r²SCAN run on YZrIn6 (space group P4/mmm, No. 123) finished: mean Bader basin volume (Y) = 17.0 Å³, mean Bader basin volume (Zr) = 18.2 Å³, mean Bader basin volume (In) = 25.4 Å³
r²SCAN run on Ba3PdTe2O9 (space group P-3m1, No. 164) finished: log moment slope with log volume = 0.36, hydrostatic bulk modulus = 125 GPa
r²SCAN+rVV10 shifted to the HSE06 gap run on LaBiSe3 (space group P21/m, No. 11) finished: calculated onset above band gap = 0.13 eV, onset of direct absorption at 10 per μm = 2.18 eV, direct absorption at 589 nm = 6.7 per μm, efficiency of an ideal solar cell 0.5 μm thick by direct absorption = 28.3 %
r²SCAN run on Ta2NbCo9 (space group R-3m, No. 166) finished: magnetisation = 0.46 T, spin polarisation at Fermi level = -90 %
r²SCAN run on Mg4CuAu2 (space group R-3m, No. 166) finished: colour CIELAB (L*) = 85, colour CIELAB (a*) = 6, colour CIELAB (b*) = -2, colour CIELAB (C*) = 6
r²SCAN run on ZrIrPdIn (space group F-43m, No. 216) finished: colour CIELAB (L*) = 70, colour CIELAB (a*) = 5, colour CIELAB (b*) = -2, colour CIELAB (C*) = 5
r²SCAN run on ScMg3Pd2 (space group Fd-3m) finished: colour CIELAB (L*) = 83, colour CIELAB (a*) = -1, colour CIELAB (b*) = 3, colour CIELAB (C*) = 3
r²SCAN run on Fe3PtP4 (space group Pm, No. 6) finished: formation energy = -0.37 eV per atom
r²SCAN run on DyOs2 (space group P63/mmc) finished: nearest neighbours (Os–Os) = 2.56 Å, nearest neighbours (Dy–Os) = 3.09 Å
r²SCAN run on Sr3Ni4Ge4 (space group I-43m, No. 217) finished: magnetisation = 0.10 T, spin polarisation at Fermi level = 21 %
r²SCAN run on La3Cu4As4O2 (space group I4/mmm, No. 139) finished: plasma frequency = 2.55 eV, rms Fermi velocity = 4.68 ×10⁵ m/s, resistivity times mean free path = 38.2 ×10⁻¹⁶ Ω m², lowest plasma frequency = 0.57 eV, highest plasma frequency = 3.10 eV, resistivity times mean free path along best axis = 26.2 ×10⁻¹⁶ Ω m²
r²SCAN run on Sr2MgGa3Ge4 (space group P-4m2, No. 115) finished: permittivity at 633 nm (ε1) = 9.8, permittivity at 633 nm (ε2) = 19
r²SCAN run on ordered Sr0.5Ca0.5N (space group C2/m, No. 12) finished: quadrupole coupling size (Ca) = 3.98 MHz, highest NQR line (Ca) = 0.801 MHz
r²SCAN run on ThVB4 (space group Cmmm, No. 65) finished: mean Bader basin volume (Th) = 18.5 Å³, mean Bader basin volume (V) = 9.8 Å³, mean Bader basin volume (B) = 9.5 Å³
r²SCAN+rVV10 run on RbAgNpSe3 (space group Cmcm, No. 63) finished: volume = 28.2 Å³ per atom
r²SCAN run on TaRuPt2 (space group P4/mmm, No. 123) finished: bulk modulus = 298 GPa